pyrite PtP2, Co-on-Pt substitution, substitution level 1/8 / r2SCAN / substitutional energy 1.41 eV